Computed values

r2SCAN ΔSCF gives P on S's site in 2H-MoS2 (space group P63/mmc) (2H polytype, at the measured lattice, charge -1, atom: Mo with 5 S at 2.39 to 2.41 Å and 1 P at 2.44 Å, 2.4 Å from the defect) (remark: such values missed their lab check, which had only other elements) an E$_{B}$(Mo 3d) − E$_{B}$(Mo 3d, perfect crystal) of -0.71 eV, an initial-state contribution to the Mo 3d core-level shift relative to the perfect crystal of -0.72 eV and a final-state contribution to the Mo 3d core-level shift relative to the perfect crystal of 0.01 eV.